α-cristobalite SiO₂(101) surface with 4.9 single silanol groups per nm², band of the C-C stretch of CH3 bonded to C (mixed with the rock of CH3 bonded to C; the 2nd highest in wavenumber of 3 such; one mode per cell) at the reacting site after the step O-H* + Mo(NtBu)2(NMe2)2 → O-Mo(NtBu)2(NMe2)* + HNMe2, cell covering 1.6 square nanometres by rev-vdW-DF2 (remark: the product may have lower forms) => bond length averaged over the stretching bonds 1.539 angstrom